First-principles data

[SevenNet-l3i5 (machine-learned potential)] HfZrCN (P2/m), P2/m order with 67% unlike pairs: energy per atom referenced to the P2/m-ordered phase with 25% unlike pairs = 3.685 meV/atom